Simulation summary

Q: What does DFT-r2SCAN give for the neutral point defect V_Te in a sheet of ZrTe (36-atom cell) (remark: doubtful)?
A: The M_tot per cell is 0.000 Bohr magnetons.

Task: estimate the DFT-PBEsol result for LaYPd5Ga2 (space group P4/mmm).
Answer: density of states within about 0.4 eV of the Fermi energy 0.507 states/eV per atom

Task: estimate the DFT (LDA) result for the point defect In_V in NbVO5 (space group Pnma) (1 in 4) (remark: doubtful: it includes the strain energy of another functional's geometry).
Answer: substitution energy E_sub 8.39 eV

Task: estimate the mBEEF result for TiRhAl5 (space group P4/mmm).
Answer: density of states within about 0.4 eV of the Fermi energy 0.365 states/eV per atom

Q: What does rev-vdW-DF2 give for PdTe2O5 (space group C2/c)?
A: The calculated max. energy gap near E_F is 0.761 eV and the calculated electronic gap between occupied and empty levels is 0.761 eV.

Task: estimate the DFT-r2SCAN result for the VNbO4(1 0 0) surface (space group P-421m) (7.0 Å film).
Answer: E_vac − E_VBM 5.64 eV

Q: What does HISS give for the BaLaAu4(11-20) surface (space group P6/mmm) (7.1 Å film) (remark: doubtful)?
A: The E_vac − E_F is 3.43 eV.

Q: What does PBEsol+D3(BJ) give for a (110) thin film of SrCaAuAg (about 8 Å thick, with Cu for the outermost Ag)?
A: The density of states within about 0.2 eV of the Fermi energy is 0.655 states/eV per atom.

Task: estimate the HSEsol result for TiIrCuAl6 (space group P4mm).
Answer: density of states within about 0.4 eV of the Fermi energy 0.336 states/eV per atom

Task: estimate the DFT-r2SCAN result for the point defect Nb_Mo in Chevrel phase CeMo6S8 (1 in 12).
Answer: M_tot per cell 1 Bohr magnetons and highest spin magnetic moment among all atomic sites 0.464 Bohr magnetons

Q: What does DFT-r2SCAN give for the point defect B_N in TaMoN (space group P4/nmm) (1 in 8) (remark: doubtful)?
A: The substitution energy E_sub is 1.72 eV.

Task: estimate the SevenNet-l3i5 (machine-learned potential) result for ZrV6Fe2 (space group C2/m).
Answer: Voigt–Reuss–Hill shear modulus 29.29 GPa, Young's modulus E in the Hill approximation 82.45 GPa, maximum phonon frequency at Γ (simulation cell) 267.3 cm-1, ν (Hill average) 0.407, longitudinal acoustic velocity (polycrystalline average) 5.217 km/s and transverse acoustic velocity v_T in polycrystalline form 2.063 km/s

Q: What does DFT-r2SCAN give for YRhAl4Ge2 (space group R-3m)?
A: The heat of formation is -0.67 eV atom⁻¹.

Q: What does DFT-r2SCAN give for Y8P4TeSe3 (space group Imm2)?
A: The average bond length from Se to its 6 closest atoms is 3.005 Å.

Q: What does r2SCAN+D3(BJ) give for a neutral Ga vacancy (site 6 of 6) in Ga6Se5S (space group P3m1) (36-atom cell) (remark: doubtful)?
A: The M_tot per cell is 0.125 Bohr magnetons and the highest spin magnetic moment among all atomic sites is 0.008 Bohr magnetons.

Task: estimate the DFT-HSE06 result for the point defect Sn_W (6-fold site) in α-La2W2O9 (1 in 4).
Answer: unit-cell edge length a 7.088 Å, b lattice parameter 7.344 Å, unit cell dimension c 7.380 Å, mean dopant-site bond length (CN = 6) 2.047 Å and relative change in mean atomic volume 1.193 %

Q: What does rMS-RPBEl give for the point defect I_Te in Te (space group Pm-3m) (1 in 64) (remark: doubtful: it includes the strain energy of another functional's geometry)?
A: The substitution energy E_sub is 0.49 eV.

Task: estimate the DFT-PBEsol result for the point defect Cr_Al in cubic Pt3Al (1 in 8).
Answer: density of states within about 0.4 eV of the Fermi energy 0.670 states/eV per atom, spin polarization around the Fermi energy 18.48 %, M_tot per cell 2.34 Bohr magnetons and highest spin magnetic moment among all atomic sites 2.392 Bohr magnetons

Q: What does DFT (LDA) give for the point defect Ga_Sn in MnSn2SbO8 (space group Cmmm) (1 in 4)?
A: The density of states within about 0.4 eV of the Fermi energy is 0.148 states/eV per atom, the spin polarization around the Fermi energy is 13.53 %, the M_tot per cell is 6.573 Bohr magnetons and the highest spin magnetic moment among all atomic sites is 3.322 Bohr magnetons.

Task: estimate the HISS+SOC result for a (110) film of LaYInGa (about 8 Å thick, with Tl for the outermost In).
Answer: density of states within about 0.2 eV of the Fermi energy 0.683 states/eV per atom

Task: estimate the DFT-r2SCAN result for a (100) film of CaPdBi (about 11 Å thick (on the ordered crystal's own axes), with In for the outermost Bi).
Answer: E_vac − E_F 3.85 eV

Task: estimate the DFT-PBEsol result for the neutral point defect V_Ni (site 2 of 3) in YHf2Ni9 (space group C2/m) (36-atom cell).
Answer: density of states within about 0.4 eV of the Fermi energy 0.951 states/eV per atom

Task: estimate the DFT-r2SCAN result for W3Pt (space group Pm-3n).
Answer: calculated E_g 0.00 eV

Task: estimate the PET-OMat-S (machine-learned potential) result for In2GaP2As (space group P-3m1) (remark: without LO-TO splitting).
Answer: highest Γ-point phonon frequency 212 cm-1